DFT results

r²SCAN+U predicts that orthorhombic Mn3FeO8 (space group No. 65) has a net magnetization of 0.0 Bohr magnetons per atom.
DFT-HSE06 predicts that tetragonal Be11C4N2 (space group No. 115) has a calculated band gap of 2.4 eV.